Calculated properties

Stillinger-Weber (force field) run on Hg4CdSeTe4 (space group R3m, rhombohedral) finished: mean atomic volume = 32.6 Å³/atom
DFT-PBEsol run on TaWGe2Si2 (space group C2/m, monoclinic), (100) facet, slab thickness = 8.2 Å (remark: doubtful: it includes the strain energy of another functional's geometry) finished: γ_surf = 1.95 J m⁻²